Computed values

Q: What does harmonic transition-state theory on RPBE//rev-vdW-DF2 give for the reaction Ir(C2H4)2(Cp)* → Ir(C2H4)2* + (Cp)* on Ir(111) precovered with 5.0 O per nm² (in-plane cell area 1.61 nm²) (remark: the saddle is mainly another motion than the bond's breaking; may be too fast, as any rise to the separated fragments isn't counted; the reactant is unbound in this method, so this means little)?
A: The log₁₀ of the forward rate constant k_f (s⁻¹) at 200 °C is -5.9, the log₁₀ of the forward rate constant k_f (s⁻¹) at 300 °C is -2.8 and the log₁₀ of the forward rate constant k_f (s⁻¹) at 400 °C is -0.7.

Q: What does harmonic transition-state theory on rev-vdW-DF2 give for the reaction HCOOH* → CHOH* + O* on Ru(0001) precovered with 0.6 p-cymene per nm² (1.59 nm² cell, cymene: p-cymene) (remark: this method missed its lab check on clean surfaces' barriers)?
A: The log₁₀ of the forward rate constant k_f (s⁻¹) at 200 °C is 7.0, the log₁₀ of the forward rate constant k_f (s⁻¹) at 300 °C is 7.9 and the log₁₀ of the forward rate constant k_f (s⁻¹) at 400 °C is 8.5.

Task: estimate the harmonic transition-state theory on optB88-vdW//rev-vdW-DF2 result for the reaction Ru(Me-amd)2(CO)2* → Ru(CH3NC(CH3)NCH2)(Me-amd)(CO)2* + H* on Al-terminated RuAl(100) precovered with 13.6 H per nm² (1.61 nm² cell, Me-amd: N,N'-dimethylacetamidinate) (remark: the same calculation in rev-vdW-DF2 missed its lab check on clean surfaces' barriers; may be too fast, as any rise to the separated fragments isn't counted).
Answer: log₁₀ of the forward rate constant k_f (s⁻¹) at 200 °C 1.9, log₁₀ of the forward rate constant k_f (s⁻¹) at 300 °C 3.5, log₁₀ of the forward rate constant k_f (s⁻¹) at 400 °C 4.7 and log10 γ (reaction probability per gas-phase collision with the surface, no blocking by the layer, 300 °C) 0.0

Task: estimate the harmonic transition-state theory on optB88-vdW//rev-vdW-DF2 result for the bond scission of adsorbed Al(CH3)2Cl that gives Al(CH3)Cl* and CH3* on the Al-terminated (100) surface of NiAl (remark: the same calculation in rev-vdW-DF2 missed its lab check on barriers; it probably has a faster way to split).
Answer: log₁₀ of the forward rate constant k_f (s⁻¹) at 200 °C 12.4, log₁₀ of the forward rate constant k_f (s⁻¹) at 300 °C 12.4, log₁₀ of the forward rate constant k_f (s⁻¹) at 400 °C 12.4, log₁₀(k_−1/s⁻¹), reverse step, per site with θ = 1 for each reacting adsorbate, T = 300 °C 7.4 and log10 of the reactive uptake coefficient per gas-surface collision at T = 300 °C 0.0

Task: estimate the harmonic transition-state theory on RPBE//rev-vdW-DF2 result for the reaction Ni(CH3CH(CH3)NCHCHNC(CH3)CH3)* → Ni* + CH3CH(CH3)NCHCHNC(CH3)CH3* on Ni/Si-terminated NiSi(010) (axes b < a < c) (remark: may include a sideways shift of the top layer, which this method favours; only an estimate, as no saddle converged).
Answer: log₁₀ of the forward rate constant k_f (s⁻¹) at 200 °C 4.7, log₁₀ of the forward rate constant k_f (s⁻¹) at 300 °C 6.2 and log₁₀ of the forward rate constant k_f (s⁻¹) at 400 °C 7.3

Q: What does harmonic transition-state theory on RPBE//rev-vdW-DF2 give for the reaction Rh(hfac)(CO)2* + O* → Rh(CF3C(O)CC(CF3)O)(CO)2* + OH* on Rh(100) (hfac: hexafluoroacetylacetonate) (remark: the barrier may be too low, as DFT didn't follow the whole path)?
A: The log10(k_f/s⁻¹) at 200 °C, per site at unit coverages is 0.6, the log10(k_f/s⁻¹) at 300 °C, per site at unit coverages is 2.7, the log10(k_f/s⁻¹) at 400 °C, per site at unit coverages is 4.2 and the log₁₀(k_−1/s⁻¹), reverse step, per site with θ = 1 for each reacting adsorbate, T = 300 °C is 2.9.

Q: What does harmonic transition-state theory on optB88-vdW//rev-vdW-DF2 give for the reaction SiIN(C(CH3)(NCH(CH3)2))(CH(CH3)2)* → SiN(C(CH3)(NCH(CH3)2))(CH(CH3)2)* + I* on Co/Si-terminated CoSi2(110) (remark: the same calculation in rev-vdW-DF2 missed its lab check on barriers; the barrier may be too low, as DFT didn't follow the whole path)?
A: The log₁₀ of the forward rate constant k_f (s⁻¹) at 200 °C is 10.1, the log₁₀ of the forward rate constant k_f (s⁻¹) at 300 °C is 10.6, the log₁₀ of the forward rate constant k_f (s⁻¹) at 400 °C is 10.9 and the log₁₀(k_−1/s⁻¹), reverse step, per site with θ = 1 for each reacting adsorbate, T = 300 °C is 3.3.

Q: What does harmonic transition-state theory on optB88-vdW//rev-vdW-DF2 give for the SiH3CH3* → CH3* + SiH3* step on a mixed Co/Si-terminated CoSi(100) slab carrying 2.6 co-adsorbed acac per nm² (1.56 nm² cell, acac: acetylacetonate) (remark: the same calculation in rev-vdW-DF2 missed its lab check on clean surfaces' barriers; no saddle, and the path may rise further)?
A: The log₁₀ of the forward rate constant k_f (s⁻¹) at 200 °C is -3.0, the log₁₀ of the forward rate constant k_f (s⁻¹) at 300 °C is -0.7, the log₁₀ of the forward rate constant k_f (s⁻¹) at 400 °C is 0.9, the log₁₀(k_−1/s⁻¹), reverse step, per site with θ = 1 for each reacting adsorbate, T = 300 °C is 8.6 and the log10 γ (reaction probability per gas-phase collision with the surface, no blocking by the layer, 300 °C) is -12.0.